{"formula": "YSc2InN4", "sg": "C2/m", "case": "Va_N^0 (next to 1 In, 4 Sc and 1 Y), 32-atom supercell", "xc": "DFT-PBEsol", "calculated widest gap near the Fermi level [eV]": 0.628, "calculated gap between filled and empty levels [eV]": 0.000}